DFT results

Crystal & System & Theory & Remark & Effective phonon energy (charge +1, along the +1/0 configuration coordinate) [meV] & Relaxation energy (charge 0, from the geometry of charge +1) [eV] & Huang Rhys factor (charge 0, from the geometry of charge +1) & Effective phonon energy (charge 0, along the +1/0 configuration coordinate) [meV] & Emission width at 0 K (electron capture at charge +1) [eV] \\
\hline
sinoite (Si2N2O) & B on the Si site, total magnetic moment 2 μB for q = +1 and 1 μB for q = 0 & r2SCAN meta-GGA & one charge would lose its carrier to a band; such values missed their lab check & 45 & 0.54 & 6.9 & 59 & 0.49 \\